monoclinic Cu$_{2}$S$_{3}$Zr (space group Cc) was studied in WC (remark: doubtful: it includes the strain energy of another functional's geometry), where its formation energy equals -0.83 eV/atom. BaGd2S3 (space group C2/m) (on the lattice of BaGd2Se3) was studied in PBEsol, where its net magnetic moment equals 0.00 μB/atom. Within MACE-MPA-0 (machine-learned potential), tetragonal Fe$_{2}$InSi (space group P4/mmm) is found to have an elastic constant C44 of 66.32 GPa, a Poisson's ratio (Hill average) of 0.280, a longitudinal speed of sound in a polycrystal of 4.613 km/s, a transverse speed of sound in a polycrystal of 2.550 km/s and an elastic Debye temperature of 354.7 K. BaReF6 (space group R-3m) was studied in PBEsol+SOC, where its largest spin moment on one atom equals 2.362 μB and its largest orbital moment on one atom, in size equals 0.120 μB. Nb2PtNiCu2Al2 (space group P-4m2) was studied in PBEsol, where its density of states within about 0.2 eV of the Fermi level equals 0.552 states/eV per atom, its shear modulus (Hill average) equals 44.25 GPa, its Young's modulus (Hill average) equals 123.2 GPa, its elastic constant C11 equals 267.9 GPa, its elastic constant C12 equals 116.2 GPa and its elastic constant C13 equals 179.6 GPa. trigonal Al$_{6}$Cu$_{3}$Ru (space group P3m1) was studied in LDA, where its calculated band gap equals 0.00 eV. Within LDA, orthorhombic AlCo$_{2}$Mo$_{2}$ (space group Immm) is found to have a volume of 12.8 Å³/atom. monoclinic CaO$_{5}$Pb$_{2}$ (space group C2/c) was studied in SevenNet-l3i5 (machine-learned potential), where its volume equals 16.2 Å³/atom. tetragonal GaNa$_{3}$ (space group P4/mmm) was studied in HSE06, where its calculated band gap equals 0.00 eV. monoclinic AlAu$_{2}$Ca$_{2}$Ga$_{3}$ (space group Cm) (P = 8 GPa) was studied in optB86b-vdW, where its density of states within about 0.2 eV of the Fermi level equals 0.293 states/eV per atom. trigonal MoReTe$_{6}$Ti (space group P3m1) was studied in r²SCAN+rVV10, where its volume equals 26.3 Å³/atom. Within MS-PBEl, triclinic As$_{2}$CsO$_{5}$Rb (space group P1) (remark: doubtful: it includes the strain energy of another functional's geometry) is found to have a formation energy of -1.48 eV/atom. cubic Hf$_{4}$Ir$_{3}$Pt$_{4}$RhZn$_{4}$ (space group P-43m) was studied in PBEsol, where its density of states within about 0.4 eV of the Fermi level equals 0.529 states/eV per atom. Within HSE06, Hg2Sn2AsSb3 (space group Fmm2) (remark: doubtful: it includes the strain energy of another functional's geometry) is found to have an energy relative to the C2 order of 17.51 meV/atom. orthorhombic MoO$_{3}$Sr (+4.5% [100]/[001] shear strain) was studied in AM05+U (remark: doubtful), where its density of states within about 0.2 eV of the Fermi level equals 0.401 states/eV per atom. Within HSE06, ScRhGeAl4 (space group P4/mmm) is found to have a lowest optical phonon at the zone centre (negative if imaginary) of 128.4 cm⁻¹. Within HSE06, tetragonal AlNiRu$_{6}$ (space group P4/mmm) is found to have a formation energy of 0.04 eV/atom. Within HSE06+D3(BJ), C6H14AgN4O12 (space group P-1) (-1% (001) biaxial strain) (remark: doubtful: the average over energy may be far from the value at the Fermi level itself, and can even change the other way) is found to have a density of states within about 0.4 eV of the Fermi level of 0.076 states/eV per atom. In experiments on unstrained Co3N (hexagonal close-packed), the density is 7.92 g/cm³. ε-Co$_{3}$N (ε$_{biax}$ = -1% in the (11-20) plane) was studied in PBEsol, where its lattice constant a equals 4.443 Å, its lattice constant c equals 4.231 Å, its density equals 8.673 g/cm³, its mean distance to the nearest neighbour equals 1.838 Å, its shortest distance from Co to its first shell of neighbours equals 1.838 Å and its longest distance from Co to its first shell of neighbours equals 1.849 Å. A 2D sheet of BiInSnTe$_{4}$ (uniaxially strained by +3% along a shortest lattice vector) was studied in AM05 (remark: doubtful), where its ionization energy equals 5.05 eV. monoclinic Ag$_{3}$Al$_{4}$Ir$_{6}$Rh$_{3}$ (space group Cm) was studied in r²SCAN, where its elastic Debye temperature equals 317.7 K. Within PET-OMAD-S (machine-learned potential), Mg2Sn2HgTe5 (space group Cm) (remark: without LO-TO splitting) is found to have a highest zone-center phonon frequency of 191 cm-1. Within PBEsol, rhombohedral Al$_{3}$Co$_{4}$Si (space group R3) (+5.4% [1-100]/[0001] shear strain) is found to have a density of states within about 0.2 eV of the Fermi level of 0.822 states/eV per atom, an energy relative to the unstrained cell of 9.819 meV/atom and a shear stress of 5.052 GPa. orthorhombic F$_{5}$N$_{2}$Sb (space group Immm) was studied in rev-vdW-DF2, where its mean electron effective mass equals 1.36 m_e.